We ran r2SCAN on Mg on Si's site next to Ti on Si's site in 4H-SiC [P63mc] (on the hexagonal site of Si and the quasi-cubic site of Si, net spin 3 μB at charge +1 and 2 μB at charge 0) (remark: the spin is unsure; the pair isn't bound at some charges; one charge would lose its carrier to a band; such values missed their lab check) and found that its relaxation energy (charge +1, from the geometry of charge 0) is 0.19 eV, its Huang Rhys factor (charge +1, from the geometry of charge 0) is 2.8, its effective phonon energy (charge +1, along the +1/0 configuration coordinate) is 49 meV, its relaxation energy (charge 0, from the geometry of charge +1) is 0.22 eV, its Huang Rhys factor (charge 0, from the geometry of charge +1) is 3.1 and its effective phonon energy (charge 0, along the +1/0 configuration coordinate) is 54 meV.

We ran r2SCAN on a substitutional S impurity at the O site (S_O) in HfZrO4 [Pc] (at an O site coordinated by 2 Hf and 2 Zr (mean distance 2.19 Å), magnetic moment 1 μB in charge state +5 and 0 μB in charge state +4, metastable configuration in charge state +4) (remark: it has rearranged away from the named sites; one charge is never the lowest (negative U); an unsure charge correction; a lower structure may be missing; such values missed their lab check) and found that its relaxation energy (charge +4, from the geometry of charge +5) is 2.15 eV.